Compound; Theory; Remark; Atomic adsorption energy at the ascending step edge, relative to the free atom (negative if bound) [eV]
isolated Fe adatom at the A-type step (square microfacet) of Ag(111); RPBE; the same calculation in r2SCAN+rVV10 missed its lab check on metal adatoms; -2.340
a single Cr adatom at a close-packed step of Al(100); r2SCAN+rVV10; this method missed its lab check on metal adatoms; -2.903
isolated Ag(ads) at step B (triangular microfacet) of Rh(111); RPBE; the same calculation in r2SCAN+rVV10 missed its lab check on metal adatoms; -2.316
isolated Co(ads) at step B (triangular microfacet) of Mg(0001); r2SCAN+rVV10; "this method missed its lab check on metal adatoms; the adatom is metastable, as it's lower once it enters or rearranges the surface"; -3.291